Calculated properties

Within HSE06, tetragonal ZrCo2Si2 (space group I4/mmm) is found to have a density of states within about 0.4 eV of the Fermi energy of 0.299 states/eV per atom, an arithmetic mean of the Voigt and Reuss shear moduli of 136.8 GPa, a Young's modulus (Voigt–Reuss–Hill average) of 336.2 GPa, a C11 of 371.1 GPa, a C12 of 125.2 GPa and a C13 of 122.9 GPa.
Within HISS, Si-site Ga (Ga_Si) (site 2 of 5) in orthorhombic SnSi5 (space group Cmc21) (site fraction 1/30) is found to have a density of states within about 0.4 eV of the Fermi energy of 0.059 states/eV per atom.
C-site Si (Si_C) (site 3 of 3) in trigonal Cr2Ti4C3N3 (space group P3m1) (site fraction 1/12) was studied in r2SCAN, where its density of states within about 0.4 eV of the Fermi energy equals 0.243 states/eV per atom, its spin polarization near EF equals -19.56 %, its total magnetic moment per cell equals 14.42 μ_B and its max. atomic spin moment ms equals 2.736 μ_B.
Within LDA, Cu-site Fe (Fe_Cu) in hexagonal ZnCuBa2 (space group P63/mmc) (site fraction 1/8) is found to have a density of states within about 0.4 eV of the Fermi energy of 0.758 states/eV per atom and a max. atomic spin moment ms of 2.451 μ_B.